Simulation summary

gas-phase dissociative electron attachment e⁻ + MoOCl(OtBu) → MoOCl⁻ + OtBu by PBE0-D3(BJ)//ωB97X-D3(BJ) (remark: not checked against measurements; a ground state's spin is unsure) => minimum energy thermochemically required for the reaction at 0 K 2.85 eV
reaction Ti(N(CH3)2)(Cp)* → Ti(Cp)* + N(CH3)2* on N/Ti-terminated TiN(100) by optB88-vdW//rev-vdW-DF2 (remark: this method puts whole depositions too far uphill) => reaction energy E<sub>rxn</sub>, non-interacting separate adsorbates 1.55 eV
second intermediate in the aqueous cleavage of the Al-O bond of Al(OH)2(H2O)-OSi(OH)3 (a cluster model of a silicate of Al) by H2PO4⁻, 3 further explicit waters, etchant at 1 mol/L, a path on which the metal first binds the new group; at this point: with the bond whole and a new group other than water on the metal by ωB97M-V/SMD//B3LYP-D4 => Al–O(leaving group) Wiberg bond index 0.34, IAO partial charge of the central Al 1.49 e, leaving-oxygen IAO charge -0.89 e
clean copper (111) surface, reaction Hf(OtBu)4 → C16H35HfO4* + H* (by C-H scission; Hf(OtBu)4 = tetrakis(tert-butoxo)hafnium) at a full inhibitor layer of butanethiol (bound by BuSH → C4H9S* + ½ H2; 6.1 per nm²), in-plane cell area 1.48 nm², pressure of the gas 10 Pa by transition-state theory on r2SCAN+rVV10 (remark: not checked against measurements; a surface atom is drawn up, over an unknown barrier; from a constrained structure, not a true saddle; the final products' energy is unknown; with estimated vibrations) => log10 of the site-normalised net rate (s⁻¹) at 150 °C, parallel reactions not considered -48.2, log10 of the site-normalised net rate (s⁻¹) at 250 °C, parallel reactions not considered -40.0, log10 of the site-normalised net rate (s⁻¹) at 350 °C, parallel reactions not considered -34.5
amorphous InGaZnO4 with 6.9 OH per nm², MoO2Cl2 adsorbed, 1.16 nm² cell, gas at 10 Pa by transition-state theory on ωB97M-V//r2SCAN+rVV10 (remark: not checked against measurements; one patch of a glass that a learned potential made; the adsorbed molecule has a nearly broken bond; the slab has a lower form) => log10 of the equilibrium fractional coverage of the molecular (non-dissociated) precursor state at 250 °C, ignoring its reactions 0.0
sapphire (Al<sub>2</sub>O<sub>3</sub>), oxygen self-interstitial adjacent to a carbon-on-aluminum substitution, in the q = +1 charge state by r²SCAN (remark: such values missed their lab check) => O 1s XPS binding energy shift from the pristine host (initial-state approximation, one atom 2.5 Å away from the defect center) -0.79 eV, O 1s XPS binding energy shift from the pristine host (initial-state approximation, one atom 3.3 Å away from the defect center) 0.27 eV, O 1s XPS binding energy shift from the pristine host (initial-state approximation, one atom 3.4 Å away from the defect center) 0.17 eV, O 1s XPS binding energy shift from the pristine host (initial-state approximation, one atom 3.5 Å away from the defect center) 0.40 eV
the reaction cyclo[C(CH2CH3)CH2CH2CHCH]* → EtCpH* + H* on Al-terminated RuAl(100), EtCpH: 1-ethylcyclopentadiene by harmonic transition-state theory on optB88-vdW//rev-vdW-DF2 (remark: the same calculation in rev-vdW-DF2 missed its lab check on barriers) => log10 of the forward rate constant in s⁻¹ at 200 °C 0.4, log10 of the forward rate constant in s⁻¹ at 300 °C 2.5, log10 of the forward rate constant in s⁻¹ at 400 °C 4.1, log10 k<sub>b</sub> (s⁻¹ per site, unit coverages) at 300 °C 2.9
O interstitial in amorphous In-Ga-O (In:Ga = 3:1), where at net charge 0 the defect is a peroxide dumbbell, its two O ends bound to In at 2.12/2.24 Å and 2.20/2.28 Å respectively by r²SCAN (remark: a learned potential made the glass; not checked against measurements, and a related check on crystals missed; the RPA puts such levels lower in energy; one site in one model) => E<sub>CBM</sub> - E(0/2−) 0.38 eV
the aqueous conversion of [Sc(NO3)(H2O)5]²⁺ (pentagonal bipyramidal, singlet, ligand bound by 2 O) to [Sc(NO3)(H2O)7]²⁺ (square antiprismatic, singlet, ligand bound by 1 O), balanced by liquid water; ligand, in any protonation state: nitrate by r2SCAN-D4/SMD//B3LYP-D4 with no outer waters (remark: not checked against measurements) => ΔG°(25 °C) 27.7 kJ/mol
Al<sub>3</sub>Ni<sub>5</sub> [Cmmm], with lattice parameters ordered a < b by RPBE (remark: not checked against measurements) => a-axis Drude plasma energy squared 17.8 eV², bb component of the squared intraband plasma frequency, (ħω_p,bb)² 11.1 eV², squared Drude plasma frequency (ħω_p)² along c 16.5 eV²
GaAu<sub>2</sub>Mg [P6<sub>3</sub>/mmc], Fuchs–Sondheimer p = 0, no grain-boundary scattering, averaged over orientations by PBEsol + a Boltzmann size-effect model (remark: not checked against measurements; its bulk resistivity comes from a calculation that missed its lab check) => ρ<sub>film</sub> (5 nm, 295 K) 26.1 μΩ-cm, ρ<sub>film</sub> (10 nm, 295 K) 18.7 μΩ-cm, ρ<sub>film</sub> (20 nm, 295 K) 14.6 μΩ-cm, ρ<sub>film</sub> (50 nm, 295 K) 12.1 μΩ-cm
the fifth transition state in the aqueous cleavage of the Si-N bond of SiF3-NHSiH3 (a cluster model of silicon nitride) by water (helped by F⁻), 3 further explicit waters, etchant at 1 mol/L, associative path; at this point: Si-O forms by ωB97M-V/SMD//B3LYP-D4 => Si–N(leaving group) Wiberg bond index 0.47, IAO partial charge of the central Si 1.98 e, leaving-nitrogen IAO charge -0.95 e, Wiberg bond index (WBI) for the incipient Si–O bond 0.07